Calculated properties

| formula | space group | method | result |
|---|---|---|---|
| In8As7P | F-43m | r2SCAN+rVV10 | E$_{form}$ -0.4 eV atom⁻¹ |
| Pt$_3$In$_2$Sb | Cmcm | r2SCAN+rVV10 | E$_{form}$ -0.6 eV atom⁻¹ |
| KBaTiNbO6 | R3m | r²SCAN | lowest principal piezoelectric d coefficient (E ∥ polar axis) 6.0 pC/N; k²_max (thickness-shear mode) 88.0 % |
| Ge5P12Te5 | Pm | r2SCAN+rVV10 | net magnetic moment μ 0.0 Bohr magnetons per atom |